Crystal  Space group  Method  Remark  ΔE_mix vs. F-43m ZnS and F-43m ZnSe [meV per atom]
ordered ZnSe0.75S0.25  P-43m  B1WC  doubtful: it includes the strain energy of another functional's geometry  7.105
Zn4SeS3  P-43m  B1WC  doubtful: it includes the strain energy of another functional's geometry  7.611